DFT results

Formula	Space group	Case	Method	Remark	Result
substitutional W on an Zn site with added H near the amorphous Al$_{2}$O$_{3}$/amorphous InGaZn$_{4}$O$_{7}$ interface	-	in the amorphous InGaZn$_{4}$O$_{7}$, 6.9 Å away from interface 1	HISS	one site in one model; not checked against measurements	dissociation energy for release of a free H atom, defect charge q = +4 in both initial and final states 2.20 eV; E$_{bind}$ of H (isolated-atom reference, positive = stable against loss of the atom), E$_{F}$ at the amorphous InGaZn$_{4}$O$_{7}$ VBM 4.95 eV; hydrogen binding energy (positive when bound, relative to the free atom) for a midgap Fermi level in amorphous InGaZn$_{4}$O$_{7}$ 3.25 eV
tungsten silicide	I4/mmm	native W interstitial	RPBE + transition-state theory with r²SCAN vibrations	the same calculation in r2SCAN missed its lab check on diffusion in compounds; its lowest form is W on Si's site plus Si interstitial; a lower path may exist	base-10 logarithm of the point-defect diffusivity (cm²/s) at 300 °C for migration within the basal plane -15.6
H interstitial in amorphous In-Si-O (In:Si = 14:1)	-	152-atom cell, configuration 2	r²SCAN + transition-state theory	a learned potential made the glass; the activation energy is too high, to judge by measurements on In-Ga-Zn oxides	log D (base 10, D in cm²/s) for the +1 charge state at 100 °C -17.1; log D (base 10, D in cm²/s) for the +1 charge state at 200 °C -13.9; log D (base 10, D in cm²/s) for the +1 charge state at 300 °C -11.9; log D (base 10, D in cm²/s) for the +1 charge state at 400 °C -10.4
otherwise clean InN(10$\bar{1}$0) surface	-	reaction Al(CH3)2* + H* → AlCH3* + CH4(g) (elimination from an adsorbed fragment; the group's CH3 leaves with the other site's H) at two bonded surface atoms (In-H and N-Al(CH3)2), periodic surface cell, 1.61 nm²	r²SCAN+rVV10	not checked against measurements; the surface rearranged as it relaxed	E$_{des}$ (product) 0.24 eV